[r²SCAN+rVV10] Al4Ba in I4/mmm: heat of formation = -0.28 eV atom⁻¹; vs observed: formation enthalpy = -28 kcal/mol (298 K)
[PBE] ZnAgF3 in Pm-3m: calculated density = 5.68 g/cm³, decomposition energy (negative if stable) = 37 meV atom⁻¹, cohesive energy = 3.14 eV atom⁻¹
[r2SCAN] Tl2Au3Na2 in P6/mmm: heat of formation = -0.21 eV atom⁻¹
[PBE+D3] P3N3Br10 in Cm: calculated density = 3.13 g/cm³
[r²SCAN+U] TiCrO4 in Pmmm: calculated density = 4.52 g/cm³, decomposition energy (negative if stable) = 45 meV atom⁻¹, density of states at the Fermi level = 0.23 per eV per atom
[r²SCAN+rVV10] InSiI5 in P2_1/m: magnetization M = 0.00 Bohr magnetons per atom
[r2SCAN] CeMg5As4 in P-3m1: volume per atom = 22.4 Å3/atom
[PBE] SnPd2Mg in Fm-3m: B0 = 113 GPa
[r2SCAN] MnSr2O3F in I4mm: heat of formation = -3.00 eV atom⁻¹
[r²SCAN+U] Fe2NiF6 in C2/m: maximum on-site magnetic moment = 3.46 Bohr magnetons, spontaneous magnetization = 0.63 T, energy advantage of parallel spin alignment over the best alternative arrangement = -11 meV per magnetic atom
[r2SCAN] Mg2P2O7·2H2O in P1: magnetization M = 0.00 Bohr magnetons per atom
[a study of an altermagnet's splitting in HSE06 (with r²SCAN+U's k-mesh correction)] LiFeF4 in I41md: mean AM spin splitting at the HSE06 level = 0.068 eV